Formula & Symmetry & Theory & c44 [GPa] & Poisson's ratio (Voigt–Reuss–Hill average) & Polycrystalline longitudinal sound velocity [km s⁻¹] & Aggregate shear-wave velocity V_S [km s⁻¹] & Θ_D (elastic) [K] \\
\hline
MnPt3Ni12 & P4/mmm & PET-OMat-S (machine-learned potential) & 117.5 & 0.305 & 5.146 & 2.725 & 397.0 \\